Compound, Symmetry, Functional, Theoretical gap between filled and empty levels [eV], Theoretical widest gap near the Fermi level [eV]
Cs2SnHg2Te4, P-1, DFT (LDA), 0.178, 0.253